First-principles data

- amorphous oxide with a metal composition of In:Ga:Zn = 1:4:1, O atom (bonded to 1 In and 2 Ga; 3.68 Å from the defect) at interstitial H (charge -1; as H on metal; nearest metals Ga at 1.6 Å, Zn at 1.8 Å, Ga at 2.8 Å, Ga at 2.9 Å and Ga at 3.0 Å): LAK on r2SCAN geometries (remark: such values missed their lab check; a learned potential made the glass; usually not the lowest form at this charge) ¹⁷O quadrupole coupling C_Q (eQV_zz/h) 5.40 MHz
- gaseous Rh(EtCp), name: (ethylcyclopentadienyl)rhodium: CCSD(T)//ωB97X-D3(BJ) (remark: not checked against measurements) vertical ionization energy 6.37 eV, first adiabatic ionization energy 6.17 eV, vertical electron affinity 0.74 eV, electron affinity (adiabatic) 0.77 eV, vertical detachment energy of the anion 0.83 eV